Task: estimate the r2SCAN result for InGaZnO4 (R3m) with Ti on 6.25% of the In sites (7.7×10²⁰ cm⁻³) (crystal with Ga and Zn in separate layers, periodic array of neutral dopants, at the undoped r2SCAN lattice, site symmetry 3m) (remark: not checked against measurements).
Answer: average first-shell distance around titanium 2.019 Å, min. NN distance of Ti 1.960 Å, maximum Ti–ligand bond length 2.078 Å, shift of Ti away from its nominal lattice site 0.09 Å and average distance from the original host atom to its nearest neighbors before substitution 2.188 Å

Task: estimate the r2SCAN result for Ti-doped InGaZnO₄ (R3m, 6.25% of Zn sites, 7.7×10²⁰ cm⁻³) (crystal with Ga and Zn in separate layers, periodic array of neutral dopants, at the undoped r2SCAN lattice, site symmetry 3m) (remark: not checked against measurements).
Answer: average first-shell distance around titanium 1.857 Å, min. NN distance of Ti 1.856 Å, maximum Ti–ligand bond length 1.858 Å, shift of Ti away from its nominal lattice site 0.03 Å and average distance from the original host atom to its nearest neighbors before substitution 1.987 Å

Q: What does r2SCAN give for rhombohedral InGaZnO₄ (R3m) with Ti substituting for 25% of the Zn (3.1×10²¹ dopants per cm³) (crystal with Ga and Zn in separate layers, periodic array of neutral dopants, at the undoped r2SCAN lattice, site symmetry 3m) (remark: not checked against measurements)?
A: The average first-shell distance around titanium is 2.018 Å, the min. NN distance of Ti is 1.947 Å, the maximum Ti–ligand bond length is 2.252 Å, the shift of Ti away from its nominal lattice site is 0.11 Å, the total magnetization per dopant atom is 1.03 μ_B and the average distance from the original host atom to its nearest neighbors before substitution is 1.987 Å.